First-principles data

| compound | space group | lab value | theory | result |
|---|---|---|---|---|
| PuS3 | P21/m | - | r2SCAN+rVV10 | magnetisation 0.50 T |
| NiPd | Pmma | - | r2SCAN | magnetisation 0.56 T; spin polarisation at Fermi level -70 % |
| Y2CoRuGa | Imm2 | - | r2SCAN | magnetisation 0.18 T; spin polarisation at Fermi level -5 % |
| Rb2Cr2UTe6 | C2/m | - | r2SCAN+rVV10 | magnetisation 0.24 T |
| Sc3Co7Ni2 | R-3m | - | r2SCAN | magnetisation 0.73 T; spin polarisation at Fermi level -54 % |
| MgCoNi | Imma | - | r2SCAN | magnetisation 0.61 T; spin polarisation at Fermi level -39 % |
| CeIrGe | Pnma | - | r2SCAN | magnetisation 0.17 T; spin polarisation at Fermi level 50 % |
| NaCaF4 | C2/m | - | r2SCAN | magnetisation 0.15 T |
| FeNi | C2/m | FeNi (fcc, Fm-3m): saturation magnetisation = 1.6 T | r2SCAN | magnetisation 1.81 T; spin polarisation at Fermi level -55 % |
| Cs2NiPu3O12 | R-3m | - | r2SCAN | magnetisation 0.23 T |
| CrNi7 | P-6m2 | - | r2SCAN | magnetisation 1.02 T; spin polarisation at Fermi level -49 % |
| Sc8NiSn2 | C2/m | - | r2SCAN | magnetisation 0.090 T; spin polarisation at Fermi level 2 % |
| RbCaCoCl5 | C2/c | - | r2SCAN+U+rVV10 | magnetisation 0.15 T |
| Fr2NbCl6 | Fm-3m | - | r2SCAN+rVV10 | magnetisation 0.042 T |
| CrNi3Rh12 | P4/mmm | - | r2SCAN | magnetisation 0.31 T; spin polarisation at Fermi level -30 % |
| K2PtNpO6 | I4/mmm | - | r2SCAN | magnetisation 0.073 T; spin polarisation at Fermi level -93 % |